PBEsol on r²SCAN geometries run on RuSi (ruthenium monosilicide) in No. 221, solute La atoms, chemical-potential range limited by precipitation of the pure elements or by vacancies forming spontaneously, without other compounds as competing phases (remark: the same calculation in r2SCAN missed its lab check) finished: equilibrium E_a for Si-vacancy-assisted diffusion from the ground-state site, Ru-rich = 1.58 eV, Si-rich equilibrium activation enthalpy of diffusion via V_Si, with its most stable site as the zero of energy = 2.50 eV
PBEsol on HSE06 geometries run on HfSiO4 (hafnium silicate) in No. 141, Fe_Hf, charge -2, spin 2, about D2d symmetry, nucleus: O with 1 Si at 1.60 Å, 1 Hf at 2.15 Å and 1 Fe at 2.16 Å, 2.16 Å from the atom with the most spin, mean of 4 alike finished: a_iso(¹⁷O) = -12.8 MHz, anisotropic ¹⁷O hyperfine coupling constant b (A∥ = a + 2b) = -1.69 MHz, N↑ − N↓ in the atom's Voronoi cell = 0.035 electrons
HSE06 run on quartz (silica) in No. 154, Sn_Si–H_i, overall spin moment 0 μB when the defect charge is +1, 1 μB when it is 0 (remark: other motions may carry the capture; such barriers missed their lab check, and real ones can be far lower) finished: non-radiative electron-capture barrier by Marcus theory, starting from charge state +1 = 0.30 eV
B3LYP-D4/C-PCM with no outer waters run on [Co(CH2N5)(OH)(H2O)4]⁺ in aqueous solution, octahedral, singlet, ligand bound by 1 ring N; ligand, in any protonation state: 5-aminotetrazolate (remark: a structure keeps a stray imaginary mode) finished: O–H bond length for the most positively charged H = 0.974 angstrom, zero-point vibrational energy = 449.5 kJ mol⁻¹, CN_Co = 6